Calculated properties

- Sr<sub>2</sub>Cr<sub>3</sub>As<sub>2</sub>O<sub>2</sub> (I-4m2), -3% biaxial strain in the (001) plane: HSEsol cell volume per atom 16 A^3/atom
- CaSn<sub>2</sub>S<sub>3</sub> (I4/mmm), +0.5% uniaxial strain along [100]: r2SCAN cell volume per atom 24 A^3/atom